DFT results

Crystal; Space group; Theory; Remark; Result
holmium copper tungsten oxide HoCuW2O8; P2/c; DD-r2SCANH; 4f levels left out; DD-r²SCANH E_g(min. direct) − E_g(fundamental) 0.19 eV
lead yttrium oxide PbY2O2; I4/mmm; r2SCAN+rVV10; -; B_0 69 GPa